Simulation summary

r2SCAN run on CrLa2CaO6 (#148), vanadium atom occupying a Cr lattice site, 1 in every 4 substituted finished: lattice constant a = 5.806 Å, lattice constant c = 13.57 Å, mean distance from the doped site to its 6 nearest neighbours = 1.882 Å, change in volume per atom = 0.631 %
vdW-DF3-opt1 run on Ti5Ge3N (#193), V_N⁰, 36 atoms/cell finished: density of states within about 0.4 eV of the Fermi level = 0.626 states/eV per atom
r2SCAN run on Sc3RhCo2 (P4/mmm), (110) surface, 8.8 Å film finished: work function = 4.1 eV
vdW-DF2 run on Co5Mo (#189), (10-10) face, 11.3 Å thick (remark: doubtful: it includes the strain energy of another functional's geometry) finished: surface energy = 2.2 J/m2
HSE06 run on Cr9WMo3 (#160) finished: volume = 13 Å³/atom
HSE06+D3(BJ) run on TaAlSe3S (#12) (remark: doubtful: it includes the strain energy of another functional's geometry) finished: formation energy = -0.9 eV/atom
PBEsol run on MgPt6Bi (P4/mmm), neutral Mg vacancy, 32-atom cell, from the pure elements finished: formation energy = 3.4 eV
PET-OMat-S+D3(BJ) (machine-learned potential) run on YScIn2N4 (P21/m), Zr substituting for Y, 1 in 4 finished: substitution energy = 0.2 eV
SG4 run on CaRh6As4 (P-6m2), Bi substituting for As (9-fold site), 1 in 12 (remark: doubtful: it includes the strain energy of another functional's geometry) finished: substitution energy = 2.2 eV
PBEsol run on L12 SnPd3, Mn_Sn, 1 in every 8 substituted finished: substitution energy = 1.6 eV
r2SCAN run on Sr4Ag (I4/m), (101) surface, 11.2 Å film finished: density of states within about 0.2 eV of the Fermi level = 1.145 states/eV per atom
r2SCAN run on RuLa2Si (#160), (11-20) face, 4.2 Å thick finished: mean distance to the nearest neighbour = 2.583 Å, distance between the film's outermost nuclei = 2.792 Å, shortest distance between two atoms = 2.439 Å
HSE06 run on SnIn3Au4Sb4 (#8), In_Sb⁰ (site 2 of 4), relative to the pure elements, supercell of 36 atoms (remark: doubtful: it includes the strain energy of another functional's geometry) finished: formation energy = -0.6 eV
PBEsol run on Ge6SiC (#8), (010) face, 5.6 Å thick finished: density of states within about 0.2 eV of the Fermi level = 0.304 states/eV per atom
BLYP run on La2NTe (#66) finished: density of states within about 0.4 eV of the Fermi level = 0.550 states/eV per atom
PBEsol run on Si4C (#12), V_C⁰, 30-site supercell, μ_Si at the Si-rich limit finished: formation energy = 0.5 eV
PBEsol run on Mo4W3Nb4 (#12), (110) face, 8.9 Å thick finished: density of states within about 0.2 eV of the Fermi level = 0.783 states/eV per atom
LDA run on CaTaN2 (R-3m), (10-10) surface, 9.1 Å film (remark: doubtful: it includes the strain energy of another functional's geometry) finished: surface energy = 2.8 J/m2
MACE-MPA-0 (machine-learned potential) run on SnTe3 (#123), (110) face, 9.4 Å thick finished: surface energy = 0.2 J/m2
HSE06 run on ScMg4Ca3 (#123), (110) face, 10.7 Å thick (remark: doubtful: it includes the strain energy of another functional's geometry) finished: surface energy = 0.7 J/m2
HSE06+D3(BJ) run on Sn2TaS2Se4 (#156), V_Ta⁰, relative to the pure elements, supercell of 36 atoms (remark: doubtful: it includes the strain energy of another functional's geometry) finished: formation energy = 3.2 eV
HSE06 run on Zr5HfP6 (#12), Ti_Zr (site 3 of 3), 1 in every 15 substituted finished: substitution energy = 0.8 eV
PET-OMat-S (machine-learned potential) run on Ca2MgS3 (P-3m1), (11-20) surface, 9.7 Å film finished: surface energy = 0.9 J/m2
HSE03 run on HgZnO2 (R-3m), (10-10) surface, 5.5 Å film finished: electron affinity = 4.8 eV
HSE06 run on Mo3Se4 (#148), Ag_Mo, 1 in every 12 substituted finished: calculated gap between filled and empty levels = 0.000 eV
PBEsol run on SrPd2Sb (Pnma), (001) surface, 9.5 Å film finished: work function = 3.6 eV
PET-OMat-S (machine-learned potential) run on BaSrCdPBi (Cmc21), (100) surface, 4.6 Å film finished: surface energy = 0.5 J/m2
r2SCAN run on Mn2Ga2Se5 (P-3m1), sheet, 2 layers (remark: not the ground state) finished: density of states within about 0.2 eV of the Fermi level = 0.057 states/eV per atom, largest spin moment on one atom = 4.526 μB
PBEsol run on indium gallium zinc oxide (#160), Ta_Zn, 1 in every 4 substituted (remark: doubtful) finished: substitution energy = 0.5 eV
HSE06 run on Ni5CoFe4Mn2 (#25) finished: net magnetic moment = 2.0 μB/atom
r2SCAN run on Ni4La2GeSi3 (#115), V_Si⁰ (4-fold site), 30 atoms/cell finished: density of states within about 0.4 eV of the Fermi level = 0.662 states/eV per atom
r2SCAN+D3(BJ) run on AlGa7Se6S2 (#156), Bi_S (next to 3 Ga), 1 in every 6 substituted finished: lattice constant a = 3.749 Å, lattice constant c = 31.76 Å, mean distance from the doped site to its 3 nearest neighbours = 2.642 Å, change in volume per atom = 1.635 %